Q: What does LDA give for NiAuSn8 [C222]?
A: The density of electronic states g(E) within roughly 0.2 eV on either side of the Fermi level is 0.425 states/eV per atom.

Task: estimate the RPBE result for In(10-11) surface [R-3m] (8.6 Å thick) (remark: doubtful).
Answer: density of electronic states g(E) within roughly 0.2 eV on either side of the Fermi level 0.504 states/eV per atom

Q: What does r2SCAN give for ordered W0.5Mo0.5GeSi(100) surface [Cmmm] (4.7 Å thick)?
A: The density of electronic states g(E) within roughly 0.2 eV on either side of the Fermi level is 0.618 states/eV per atom.

Q: What does r2SCAN+rVV10 give for BaSi2 [I41/amd]?
A: The density of electronic states g(E) within roughly 0.2 eV on either side of the Fermi level is 0.322 states/eV per atom.